## ScNi15Al4 [P4/mmm]
DFT-r2SCAN results
electric field gradient V_zz at Sc: 0.16 ×10²¹ V/m²
EFG asymmetry parameter η at the Sc site: 0.00
absolute value of the nuclear quadrupole coupling constant of scandium: 0.874 MHz
maximum scandium nuclear quadrupole resonance (NQR) frequency: 0.187 MHz

## TlMnICl2 [#11]
r²SCAN+U+rVV10 results
net spin moment: 0.0 Bohr magnetons per atom

## Ti9ZnGa2 [#123]
DFT-r2SCAN results
average volume of titanium atoms by Bader partitioning: 14.1 Å^3
average volume of zinc atoms by Bader partitioning: 21.6 Å^3
average volume of gallium atoms by Bader partitioning: 23.0 Å^3

## Pb2HgS2I2 [#12]
r²SCAN+rVV10 shifted to the HSE06 gap results
RI (long-wavelength limit): 2.65
high-frequency dielectric constant ε_∞: 7.02
n(589 nm): 2.89
long-wavelength Δn: 0.087
refractive-index anisotropy at 589 nm: 0.090
Abbe value: 8.4

## Fr3NpF7 [#8]
DFT-r2SCAN results
net spin moment: 0.0 Bohr magnetons per atom

## C8H10Li4O13 [#20]
r²SCAN+rVV10 results
d_NN(H–O): 0.99 Å
d_NN(H–C): 1.10 Å
d_NN(C–O): 1.26 Å
d_NN(Li–O): 1.91 Å

## Zr5Ge3Si [#193]
DFT-r2SCAN results
ε_1 at 633 nm: 6.1
optical dielectric constant (imaginary part, 633 nm): 23

## Ba2CaFeV2F14 [#15]
r²SCAN+U results
absolute value of the nuclear quadrupole coupling constant of calcium: 2.65 MHz
maximum calcium nuclear quadrupole resonance (NQR) frequency: 0.506 MHz
electric field gradient V_zz at Fe: 13.7 ×10²¹ V/m²
EFG asymmetry parameter η at the Fe site: 0.41
electric field gradient V_zz at V: 7.71 ×10²¹ V/m²
EFG asymmetry parameter η at the V site: 0.57